Simulation summary

| compound | symmetry | case | theory | remark | result | measured |
|---|---|---|---|---|---|---|
| CaFe2O4 | Cmcm | - | r2SCAN+U+rVV10 | - | D_calc 4.82 g cm⁻³; ΔE vs. competing phases 21 meV/atom | CaFe2O4 (Pnma): density = 4.68 g/cm³ |
| cubic LaAlO3 | Pm-3m | (110) surface | r2SCAN | about 1.5 eV less on a face of like energy; the crystal distorts in a learned potential | electron affinity χ from a semilocal functional 2.67 eV; semilocal ionization energy 6.71 eV | - |
| zinc-blende AsIn | F-43m | - | r2SCAN+rVV10 | - | bulk modulus B 60 GPa | bulk modulus = 58 GPa (cubic) |
| In2LaNi3 (10-10) | P-62m | - | RPBE | - | ΔE_H (RPBE) -0.34 eV | - |
| As2CdCuLa | P3m1 | - | r2SCAN | - | atomic volume 23.3 A^3/atom | - |
| Co2Pd3 | R-3m | C interstitial | r2SCAN | - | E_bind (single C interstitial) -0.36 eV; volume occupied by a single inserted C atom 6.7 Å^3; change in total magnetization of the cell upon insertion of one C atom -1.07 Bohr magnetons | - |
| MnPtSb | F-43m | - | r2SCAN | - | D_calc 10.30 g cm⁻³; ΔE vs. competing phases -40 meV/atom; cohesive energy (E_coh) 4.43 eV atom⁻¹; electronic DOS g(EF) 0.30 per eV per atom | density = 10.38 g/cm³ (C1b, slowly cooled from 850 C, ordered) |
| Hf2Pt3 | I4/mmm | - | r2SCAN+rVV10 | - | D_calc 17.97 g cm⁻³; ΔE vs. competing phases 12 meV/atom; cohesive energy (E_coh) 7.52 eV atom⁻¹; electronic DOS g(EF) 0.40 per eV per atom | - |
| CoPt3 | Pm-3m | (221) surface | r2SCAN | - | E_vac − EF 5.08 eV | - |
| Se3Ti | P21/m | - | r2SCAN+rVV10 | - | E_f -0.97 eV atom⁻¹ | - |
| Ni2Te | P-3m1 | - | r2SCAN+rVV10 | - | E_f -0.11 eV atom⁻¹ | - |
| Mo5O8Sr (011) | P21/c | - | RPBE | - | ΔE_ads(H2O) at the RPBE level -0.87 eV | - |